First-principles data

Task: estimate the transition-state theory on optB88-vdW//r2SCAN+rVV10 result for tetrakis(dimethylamido)hafnium adsorbed on a full inhibitor layer of trimethoxy(propyl)silane (bound by Si(nPr)(OMe)3 → SiC5H13O2* + CH3O*; 1.3 per nm²), less one molecule per cell, on clean TiSi2(001) with the C54 structure (1.57 nm² cell) (remark: not checked against measurements; the slab has a lower form; with estimated vibrations).
Answer: Arrhenius E_des for intact molecular desorption at 250 °C 3.37 eV, log10(k_des/s⁻¹) for molecular desorption at 150 °C -16.1, log10(k_des/s⁻¹) for molecular desorption at 250 °C -8.4 and log10(k_des/s⁻¹) for molecular desorption at 350 °C -3.2

Task: estimate the transition-state theory on r2SCAN+rVV10 result for MoO2Cl2 adsorbed on a full inhibitor layer of butanethiol (bound by BuSH → C4H9S* + ½ H2; 5.7 per nm²) on clean Ru(0001) (1.57 nm² cell) (remark: not checked against measurements; it binds more strongly between the inhibitors; rates may be too high at low temperature; with estimated vibrations).
Answer: Arrhenius E_des for intact molecular desorption at 400 °C 0.50 eV, log10 of the frequency factor for molecular desorption in s⁻¹ at 400 °C 16.4, log10(k_des/s⁻¹) for molecular desorption at 250 °C 11.6 and log10(k_des/s⁻¹) for molecular desorption at 400 °C 12.7

Task: estimate the transition-state theory on rev-vdW-DF2//r2SCAN+rVV10 result for MoO2Br2 adsorbed on a full inhibitor layer of acetic acid (bound by AcOH → C2H3O* + O* + ½ H2; 3.9 per nm²) on clean Mo(110) (1.54 nm² cell) (remark: not checked against measurements; with estimated vibrations).
Answer: Arrhenius E_des for intact molecular desorption at 400 °C 1.60 eV, log10(k_des/s⁻¹) for molecular desorption at 250 °C 2.7, log10(k_des/s⁻¹) for molecular desorption at 400 °C 6.2 and log10(k_des/s⁻¹) for molecular desorption at 550 °C 8.4

Q: What does transition-state theory on HSE06-D3(BJ)//r2SCAN+rVV10 give for MoO2Cl2 adsorbed on a full inhibitor layer of benzotriazole (bound by benzotriazole + OH* → C6H4N3* + H2O; 2.1 per nm²) on amorphous SiO2 with 4.1 OH per 100 Å² of surface (1.45 nm² cell) (remark: not checked against measurements; one patch of a glass that a learned potential made; the slab has a lower form; with estimated vibrations)?
A: The Arrhenius E_des for intact molecular desorption at 400 °C is 1.21 eV, the log10(k_des/s⁻¹) for molecular desorption at 250 °C is 5.6, the log10(k_des/s⁻¹) for molecular desorption at 400 °C is 8.3 and the log10(k_des/s⁻¹) for molecular desorption at 550 °C is 9.9.

Task: estimate the transition-state theory on rev-vdW-DF2//r2SCAN+rVV10 result for MoO2Cl2 adsorbed on a full inhibitor layer of butanal (bound by butanal → C4H7O* + ½ H2; 5.6 per nm²), less one molecule per cell, on clean TiN(100) surface (1.78 nm² cell) (remark: not checked against measurements; with estimated vibrations).
Answer: Arrhenius E_des for intact molecular desorption at 400 °C 1.42 eV, log10(k_des/s⁻¹) for molecular desorption at 250 °C 5.4, log10(k_des/s⁻¹) for molecular desorption at 400 °C 8.5 and log10(k_des/s⁻¹) for molecular desorption at 550 °C 10.4

Q: What does transition-state theory on optB88-vdW//r2SCAN+rVV10 give for bis(ethylcyclopentadienyl)ruthenium adsorbed on a full inhibitor layer of benzoic acid (bound by PhCOOH + NH2* → C7H5O2* + NH3; 4.3 per nm²), less one molecule per cell, on amorphous Si3N4 with 4.3 NH2 and 4.3 NH per 100 Å² of surface (1.16 nm² cell) (remark: not checked against measurements; one patch of a glass that a learned potential made; the slab has a lower form; with estimated vibrations)?
A: The Arrhenius E_des for intact molecular desorption at 250 °C is 0.94 eV, the log10(k_des/s⁻¹) for molecular desorption at 150 °C is 7.0, the log10(k_des/s⁻¹) for molecular desorption at 250 °C is 9.2 and the log10(k_des/s⁻¹) for molecular desorption at 350 °C is 10.6.

Q: What does transition-state theory on r2SCAN+rVV10 give for HfCl4 adsorbed on a full inhibitor layer of hexafluoroacetylacetone (enol) (bound by Hhfac → C5HO2F6* + ½ H2; 2.0 per nm²), less one molecule per cell, on clean W(110) (1.48 nm² cell) (remark: not checked against measurements; with estimated vibrations)?
A: The Arrhenius E_des for intact molecular desorption at 250 °C is 2.43 eV, the log10 of the frequency factor for molecular desorption in s⁻¹ at 250 °C is 18.3, the log10(k_des/s⁻¹) for molecular desorption at 150 °C is -10.6, the log10(k_des/s⁻¹) for molecular desorption at 250 °C is -5.1 and the log10(k_des/s⁻¹) for molecular desorption at 350 °C is -1.3.

Q: What does transition-state theory on ωB97M-V//r2SCAN+rVV10 give for dichlorobis(cyclopentadienyl)hafnium adsorbed on a full inhibitor layer of acetic acid (bound by AcOH + OH* → C2H3O2* + H2O; 6.7 per nm²) on amorphous HfO2 with 6.7 OH per 100 Å² of surface (1.19 nm² cell) (remark: not checked against measurements; one patch of a glass that a learned potential made; with estimated vibrations)?
A: The Arrhenius E_des for intact molecular desorption at 250 °C is 0.95 eV, the log10(k_des/s⁻¹) for molecular desorption at 150 °C is 6.3, the log10(k_des/s⁻¹) for molecular desorption at 250 °C is 8.5 and the log10(k_des/s⁻¹) for molecular desorption at 350 °C is 9.9.

Task: estimate the transition-state theory on HSE06-D3(BJ)//r2SCAN+rVV10 result for HfCl4 adsorbed on a full inhibitor layer of (dimethylamino)trimethylsilane (bound by SiMe3(NMe2) + H* → SiC3H9* + C2H7N; 3.9 per nm²), less one molecule per cell, on amorphous Ta2O5 with 4.7 OH per 100 Å² of surface (1.27 nm² cell) (remark: not checked against measurements; one patch of a glass that a learned potential made; the slab has a lower form; with estimated vibrations).
Answer: Arrhenius E_des for intact molecular desorption at 250 °C 0.98 eV, log10(k_des/s⁻¹) for molecular desorption at 150 °C 5.8, log10(k_des/s⁻¹) for molecular desorption at 250 °C 8.0 and log10(k_des/s⁻¹) for molecular desorption at 350 °C 9.5

Q: What does transition-state theory on optB88-vdW//r2SCAN+rVV10 give for MoCl5 adsorbed on a full inhibitor layer of acetylacetone (enol) (bound by Hacac → C5H7O2* + ½ H2; 2.7 per nm²) on clean Cu(111) (1.48 nm² cell) (remark: not checked against measurements; the inhibitors move aside, over an unknown barrier; with estimated vibrations)?
A: The Arrhenius E_des for intact molecular desorption at 400 °C is 3.02 eV, the log10(k_des/s⁻¹) for molecular desorption at 250 °C is -11.5, the log10(k_des/s⁻¹) for molecular desorption at 400 °C is -5.0 and the log10(k_des/s⁻¹) for molecular desorption at 550 °C is -0.8.

Task: estimate the transition-state theory on HSE06-D3(BJ)//r2SCAN+rVV10 result for HfI4 adsorbed on amorphous MoO3 with 4.1 OH per nm² (a model of molybdenum's native oxide) (1.46 nm² cell) (remark: not checked against measurements; includes a rearrangement of the surface; one patch of a glass that a learned potential made).
Answer: Arrhenius E_des for intact molecular desorption at 250 °C 1.35 eV, log10(k_des/s⁻¹) for molecular desorption at 150 °C 2.1, log10(k_des/s⁻¹) for molecular desorption at 250 °C 5.2, log10(k_des/s⁻¹) for molecular desorption at 350 °C 7.2 and log10(k_des/s⁻¹) for molecular desorption at 450 °C 8.7

Q: What does transition-state theory on optB88-vdW//r2SCAN+rVV10 give for (dimethylamino)trimethylsilane adsorbed on amorphous InGaZnO4 with 6.9 OH per nm² (1.16 nm² cell) (remark: not checked against measurements; one patch of a glass that a learned potential made; the slab has a lower form)?
A: The Arrhenius E_des for intact molecular desorption at 250 °C is 1.07 eV, the log10(k_des/s⁻¹) for molecular desorption at 150 °C is 6.6, the log10(k_des/s⁻¹) for molecular desorption at 250 °C is 9.0, the log10(k_des/s⁻¹) for molecular desorption at 350 °C is 10.6 and the log10(k_des/s⁻¹) for molecular desorption at 450 °C is 11.8.

Task: estimate the transition-state theory on ωB97M-V//r2SCAN+rVV10 result for tricarbonyl(trimethylenemethane)ruthenium adsorbed on a full inhibitor layer of 3-hexyne (bound by hexyne + H* → C6H11*; 2.7 per nm²), less one molecule per cell, on amorphous TiO2 with 4.1 OH per 100 Å² of surface (1.46 nm² cell) (remark: not checked against measurements; one patch of a glass that a learned potential made; with estimated vibrations).
Answer: Arrhenius E_des for intact molecular desorption at 250 °C 0.67 eV, log10(k_des/s⁻¹) for molecular desorption at 150 °C 9.6, log10(k_des/s⁻¹) for molecular desorption at 250 °C 11.1 and log10(k_des/s⁻¹) for molecular desorption at 350 °C 12.1

Task: estimate the transition-state theory on r2SCAN+rVV10 result for B2H6 adsorbed on amorphous Al2O3 with 7.2 OH per 100 Å² of surface (1.11 nm² cell) (remark: not checked against measurements; includes a surface proton's move; one patch of a glass that a learned potential made; the slab has a lower form).
Answer: Arrhenius E_des for intact molecular desorption at 250 °C 0.41 eV, log10 of the frequency factor for molecular desorption in s⁻¹ at 250 °C 15.1, log10(k_des/s⁻¹) for molecular desorption at 150 °C 10.2, log10(k_des/s⁻¹) for molecular desorption at 250 °C 11.2, log10(k_des/s⁻¹) for molecular desorption at 350 °C 11.8 and log10(k_des/s⁻¹) for molecular desorption at 450 °C 12.2

Q: What does transition-state theory on rev-vdW-DF2//r2SCAN+rVV10 give for bis(cyclopentadienyl)dihydridomolybdenum adsorbed on Cu2O(100) with 5.6 bridging OH per nm² (a model of copper's native oxide) (1.43 nm² cell) (remark: not checked against measurements)?
A: The Arrhenius E_des for intact molecular desorption at 250 °C is 0.76 eV, the log10(k_des/s⁻¹) for molecular desorption at 150 °C is 8.1, the log10(k_des/s⁻¹) for molecular desorption at 250 °C is 9.9, the log10(k_des/s⁻¹) for molecular desorption at 350 °C is 11.0 and the log10(k_des/s⁻¹) for molecular desorption at 450 °C is 11.8.

Q: What does transition-state theory on rev-vdW-DF2//r2SCAN+rVV10 give for tetrakis(dimethylamido)hafnium adsorbed on disordered RuO2 layer on Ru(0001), with 3.8 OH per nm² (a model of ruthenium's native oxide) (1.57 nm² cell) (remark: not checked against measurements; a structure isn't fully relaxed; includes a change of the surface's moments; includes a rearrangement of the surface; its electronic state is in doubt; one patch of a glass that a learned potential made)?
A: The Arrhenius E_des for intact molecular desorption at 250 °C is 2.85 eV, the log10(k_des/s⁻¹) for molecular desorption at 150 °C is -11.3, the log10(k_des/s⁻¹) for molecular desorption at 250 °C is -4.8, the log10(k_des/s⁻¹) for molecular desorption at 350 °C is -0.4 and the log10(k_des/s⁻¹) for molecular desorption at 450 °C is 2.8.